{"formula": "a-Si3N4 surface model with 4.3 NH2 sites and 4.3 NH sites per nm²", "case": "etch step (*N)3Si(OH) + H2O(g) → (*N)2Si(OH)2 + *NH (H2O breaking the Si-N back bond), central Si with r(Si–O) = 1.65 Å and r(Si–N) = 1.74, 1.75, 1.77 Å before reaction, scissile bond 1.77 Å, A_cell = 1.16 nm²", "xc": "r2SCAN+rVV10", "remark": "not checked against measurements; its edge-sharing tetrahedra may be unusually reactive; one patch of a glass that a learned potential made; one site of one small amorphous model; the surface is metastable, as it has a lower form", "E(product) − E(separated reactants) [eV]": 0.56}
{"formula": "the reaction AlH(N(CH3)2)* → Al(N(CH3)2)* + H* on Al-terminated Ni2Al3(10-11)", "xc": "r2SCAN+rVV10//rev-vdW-DF2", "remark": "this method puts whole depositions too far uphill", "reaction energy relative to isolated adsorbed species, without coadsorbate interactions [eV]": 0.09}
{"formula": "reaction Hf(MeCp)(NH2)* + H* → Hf(NH2)* + MeCpH* on Hf/N-terminated HfN(100)", "case": "MeCpH: 1-methylcyclopentadiene", "xc": "r2SCAN+rVV10//rev-vdW-DF2", "remark": "this method puts whole depositions too far uphill", "reaction energy relative to isolated adsorbed species, without coadsorbate interactions [eV]": 1.95}
{"formula": "dried amorphous SiO2, with strained, exposed Si and 1.4 free OH per nm²", "case": "reaction O-H* + SiH3(NiPr2) → O-SiH3* + HNiPr2 (first ligand exchange), 1.45 nm² cell", "xc": "r2SCAN+rVV10", "remark": "not checked against measurements; one patch of a glass that a learned potential made", "reaction energy after byproduct desorption, relative to the separated reactants [eV]": -0.81, "reaction energy ΔE at the best site sampled, with reactants and products at infinite separation [eV]": -0.87, "E(adsorbed products before desorption) − E(separated reactants) [eV]": -1.51, "energy required to desorb the gaseous product [eV]": 0.70}
{"formula": "reaction Al(EtCp)(CH3)2* → Al(EtCp)(CH3)* + CH3* on Al/Ru-terminated RuAl(110)", "xc": "rev-vdW-DF2", "remark": "this method puts whole depositions too far uphill; an adsorbate's ring lies on the surface, and has nearly left its metal", "reaction energy relative to isolated adsorbed species, without coadsorbate interactions [eV]": -0.16}
{"formula": "the reaction HI* + O* → OH* + I* on Mo(110) precovered with 10.7 O per nm²", "case": "1.12 nm² cell", "xc": "rev-vdW-DF2", "remark": "not checked against measurements; the layer has a lower arrangement that the search missed", "reaction energy relative to isolated adsorbed species, without coadsorbate interactions [eV]": -1.24}
{"formula": "the reaction acac* + H2O2* → Hacac* + OOH* on Pt(111)", "case": "Hacac: acetylacetone (enol), acac: acetylacetonate", "xc": "rev-vdW-DF2", "remark": "not checked against measurements", "reaction energy relative to isolated adsorbed species, without coadsorbate interactions [eV]": -0.14}
{"formula": "amorphous InGaZnO4 with 6.9 OH per nm²", "case": "reaction O-H* + Zr(NEtMe)4 → O-Zr(NEtMe)3* + HNEtMe (first ligand exchange), 1.16 nm² cell", "xc": "HSE06-D3(BJ)//r2SCAN+rVV10", "remark": "not checked against measurements; one patch of a glass that a learned potential made; the path is probably at a poor site", "reaction energy after byproduct desorption, relative to the separated reactants [eV]": -2.19, "E(adsorbed products before desorption) − E(separated reactants) [eV]": -2.29, "energy required to desorb the gaseous product [eV]": 0.10}
{"formula": "the reaction ZrCp2Cl2* + AlCl2* → ZrCp2Cl* + AlCl3* on Al-terminated D023-ZrAl3(110)", "xc": "r2SCAN+rVV10//rev-vdW-DF2", "remark": "this method puts whole depositions too far uphill", "reaction energy relative to isolated adsorbed species, without coadsorbate interactions [eV]": -0.50}
{"formula": "splitting of surface-bound CH3C(O)CHC(CH2)O into surface-bound CH3CCHC(CH2)O and one oxygen adatom on the nickel/silicon-terminated (010) face of NiSi (b the shortest axis, c the longest)", "xc": "r2SCAN+rVV10//rev-vdW-DF2", "remark": "not checked against measurements", "reaction energy relative to isolated adsorbed species, without coadsorbate interactions [eV]": -0.81}
{"formula": "amorphous AlOF", "case": "ligand transfer F* + AlH(CH3)2 → H* + AlF(CH3)2, which hands H to a top Al atom (originally bonded to 4 F and 2 O), 1.39 nm² surface cell", "xc": "rev-vdW-DF2//r2SCAN+rVV10", "remark": "not checked against measurements; one site of one small amorphous model; the ligand ends on another atom; the starting site has a lower form", "reaction energy ΔE = E(separated products) − E(separated reactants) [eV]": 0.07, "energy change on desorption of the gaseous product [eV]": 1.50}
{"formula": "the reaction CHCNH2* → CHCNH* + H* on Al/Cu-terminated θ-CuAl2(101)", "xc": "RPBE//rev-vdW-DF2", "remark": "not checked against measurements", "reaction energy relative to isolated adsorbed species, without coadsorbate interactions [eV]": 0.51}
{"formula": "Co(acac)3(a) + O(a) = Co(acac)2(a) + CH3C(O)2CHC(CH3)O(a) on Co(0001)", "case": "acac: acetylacetonate", "xc": "r2SCAN+rVV10//rev-vdW-DF2", "remark": "this method puts whole depositions too far uphill; its magnetic state may differ from rev-vdW-DF2's", "reaction energy relative to isolated adsorbed species, without coadsorbate interactions [eV]": 0.17}
{"formula": "H loss from SiH2I2* to give SiHI2* and H* on the Si-terminated (10-12) facet of NbSi2 already carrying 5.2 I adatoms per nm²", "case": "surface cell area 1.53 nm²", "xc": "r2SCAN+rVV10//rev-vdW-DF2", "remark": "not checked against measurements; the surface itself rearranges", "reaction energy relative to isolated adsorbed species, without coadsorbate interactions [eV]": -0.17}
{"formula": "Si(110) with a single hydrogen atom chemisorbed on each first-layer silicon atom", "case": "etch step (*Si)(*SiH)2SiH + Cl2(g) → (*Si)(*SiH)SiHCl + *SiHCl (Cl2 breaking the Si-Si chain bond), 1.25 nm² surface cell", "xc": "HSE06-D3(BJ)//r2SCAN+rVV10", "remark": "not checked against measurements", "E(product) − E(separated reactants) [eV]": -2.16, "relative energy of the product at the best site found (separated reactants as zero) [eV]": -2.62}
{"formula": "the reaction Si2Cl6* → 2 SiCl3* on Si-terminated C54-TiSi2(111) precovered with 8.8 Si per nm²", "case": "1.36 nm² cell", "xc": "r2SCAN+rVV10//rev-vdW-DF2", "remark": "not checked against measurements", "reaction energy relative to isolated adsorbed species, without coadsorbate interactions [eV]": -1.20}